{"formula": "monoclinic O₂Zr", "sg": "P2₁/c, monoclinic", "case": "defect pair of substitutional Ta on the Zr site and substitutional Y on the Zr site (TaZr–YZr), charge -1, spin 1/2, about C1 symmetry, nucleus: Zr with 7 O at 2.05 to 2.28 Å, 3.43 Å from the atom with the most spin", "xc": "DD-PBE0 on HSE06 geometries", "remark": "hardly checked against measurements for such a metal; the isotropic part lacks core polarization", "anisotropic component (A∥ − A_iso)/2 of the ⁹¹Zr hyperfine tensor [MHz]": 0.59}